First-principles data

- Ge4Re3Te3 (space group Im-3m), (411) facet: r2SCAN+rVV10 E_surf 1.4 J/m2